First-principles data

tetragonal ScBa2NbO6 [P4/mmm], +3% isotropic strain within the (001) plane by DFT-PBE => reciprocal of the direction-averaged inverse hole effective mass 1.689 m_e, energy relative to the unstrained structure 23.08 meV atom⁻¹, mean in-plane normal stress in the tension-positive convention 8.121 GPa
tetragonal Ba2PbWO6 [I4/m] by DFT-r2SCAN => reciprocal of the direction-averaged inverse hole effective mass 0.412 m_e
high quartz (SiO2), +1.6% isotropic strain within the (10-10) plane by DFT-PBEsol (remark: doubtful) => reciprocal of the direction-averaged inverse hole effective mass 2.960 m_e
rhombohedral ScInGa2O6 [R3] by DFT-r2SCAN (remark: doubtful) => reciprocal of the direction-averaged inverse hole effective mass 1.950 m_e
tetragonal Pb2HfTiO6 [P4mm], -0.75% isotropic strain within the (100) plane by DFT-r2SCAN => reciprocal of the direction-averaged inverse hole effective mass 0.551 m_e, energy relative to the unstrained structure 1.108 meV atom⁻¹, mean in-plane normal stress in the tension-positive convention -1.774 GPa
antifluorite Na2Se by PBEsol+SOC => reciprocal of the direction-averaged inverse hole effective mass 0.694 m_e
orthorhombic GeO2 [Ima2] by GLLB-SC (remark: doubtful) => reciprocal of the direction-averaged inverse hole effective mass 6.676 m_e
orthorhombic MgSiAs2 [Pna21] by GLLB-SC => reciprocal of the direction-averaged inverse hole effective mass 0.345 m_e
monoclinic MnBr2 [C2/m], -0.8% isotropic strain within the (001) plane by MS2 (remark: doubtful) => reciprocal of the direction-averaged inverse hole effective mass 1.398 m_e
monoclinic B2Nb2SO7 [Cm] by DFT-PBEsol => reciprocal of the direction-averaged inverse hole effective mass 1.287 m_e
orthorhombic GeTeO4 [Cmmm] by TPSS => reciprocal of the direction-averaged inverse hole effective mass 0.552 m_e
monoclinic SiGe [P21/m], (001) biaxial strain, ε∥ = +2%, ε⊥ = 0 by GFN1-xTB (tight binding) (remark: doubtful: the gap is so narrow that the bands may be inverted) => reciprocal of the direction-averaged inverse hole effective mass 0.166 m_e
PbLa2TiO6 [R-3] by PBE+U (remark: doubtful) => reciprocal of the direction-averaged inverse hole effective mass 0.923 m_e
orthorhombic In3PAs2 [C222] by r2SCAN+rVV10 => reciprocal of the direction-averaged inverse hole effective mass 0.068 m_e
cubic ZrO2 by mBJ => reciprocal of the direction-averaged inverse hole effective mass 0.754 m_e
cubic SnTiO3 by DFT-PBEsol => reciprocal of the direction-averaged inverse hole effective mass 0.335 m_e
monoclinic MgZnSi2O6 [Cm] by DFT-PBEsol (remark: doubtful) => reciprocal of the direction-averaged inverse hole effective mass 2.056 m_e
SrHfO3 [P63/mmc], on the lattice of SrTiO3 by RPBE => reciprocal of the direction-averaged inverse hole effective mass 1.528 m_e
trigonal MgZnO2 [P3m1], (0001) biaxial strain, ε∥ = +1.6%, ε⊥ = 0 by DFT-PBE => reciprocal of the direction-averaged inverse hole effective mass 0.904 m_e, energy relative to the unstrained structure 5.443 meV atom⁻¹, mean in-plane normal stress in the tension-positive convention 4.326 GPa
Ag2PbSiS4 [C2/m] by DFT-PBE (remark: doubtful: the gap is so narrow that the bands may be inverted) => reciprocal of the direction-averaged inverse hole effective mass 0.315 m_e
triclinic Hf2ZrSnO8 [P1], uniaxial [001] strain of +1.6% by vdW-DF-C09 (remark: doubtful) => reciprocal of the direction-averaged inverse hole effective mass 2.598 m_e
tetragonal MgLaInO4 [I4mm] by DFT-PBEsol (remark: doubtful) => reciprocal of the direction-averaged inverse hole effective mass 2.440 m_e
Na2MgSe2 [Ibam], -1.2% uniaxial strain along [001] by LAK (remark: doubtful) => reciprocal of the direction-averaged inverse hole effective mass 1.206 m_e
rhombohedral GeSi4 [R3m], +1% isotropic strain within the (10-10) plane by mBJ => reciprocal of the direction-averaged inverse hole effective mass 0.232 m_e
LaSi2NbO8 [I-4m2], on the lattice of YSi2NbO8 by DFT-PBEsol => reciprocal of the direction-averaged inverse hole effective mass 1.093 m_e
InS, sheet by AM05 (remark: doubtful) => reciprocal of the direction-averaged inverse hole effective mass 4.898 m_e
Rh2O3 [R-3c], +1.5% biaxial strain in the (10-10) plane by DFT-PBE => reciprocal of the direction-averaged inverse hole effective mass 2.446 m_e, energy relative to the unstrained structure 4.575 meV atom⁻¹, mean in-plane normal stress in the tension-positive convention 4.450 GPa
orthorhombic BaSrZrTiO6 [Pmmm] by DFT-r2SCAN (remark: doubtful) => reciprocal of the direction-averaged inverse hole effective mass 1.353 m_e
villiaumite (NaF) by revPBE (remark: doubtful) => reciprocal of the direction-averaged inverse hole effective mass 2.734 m_e
cubic BaTiO3 [Pm-3m], +2.4% isotropic strain within the (001) plane by DFT-PBE (remark: doubtful) => reciprocal of the direction-averaged inverse hole effective mass 1.205 m_e
MgCdZn2O4 [Cm], +1% biaxial strain in the (001) plane by PBE+D4 => reciprocal of the direction-averaged inverse hole effective mass 0.532 m_e
trigonal Cu2InGaO4 [P-3m1] by DFT-PBE (remark: doubtful) => reciprocal of the direction-averaged inverse hole effective mass 3.040 m_e